According to GGA-PBEsol, Cs2Pd2PtSe4 in Fmmm has a transverse elastic wave velocity in the polycrystal of 1.171 km/s and an elastic Debye temperature θD of 127.7 K.
At the GGA-PBEsol level, Y3Sb2Te in P-3m1 shows a cell volume per atom of 28.5 A^3/atom.